compound & space group & case & theory & remark & ¹⁹F principal hyperfine coupling constant (smallest in magnitude) [MHz] & intermediate-magnitude principal value of the ¹⁹F hyperfine tensor [MHz] & principal value of A(¹⁹F) with the largest magnitude [MHz] & core-polarisation correction to a_iso(¹⁹F) [MHz] \\
\hline
monoclinic ZrO2 & P21/c & Ti on Zr's site next to interstitial F, charge -2, spin 1/2, about C1 symmetry, nucleus: F with 3 Zr at 2.21 to 2.38 Å and 5 O at 2.30 to 2.53 Å, part of the defect, 3.26 Å from the atom with the most spin & HSE & in a test radical the isotropic part was over 25% off the all-electron value & -2.88 & -4.07 & 5.84 & -0.97 \\
wurtzite GaN & P63mc & F on N's site next to Li on Ga's site, charge +1, spin 1/2, about Cs symmetry, nucleus: F with 1 Li at 2.07 Å and 3 Ga at 2.13 to 2.26 Å, part of the defect, 3.42 Å from the atom with the most spin & HSE & in a test radical the isotropic part was over 25% off the all-electron value & 4.33 & -6.36 & -6.73 & -1.61 \\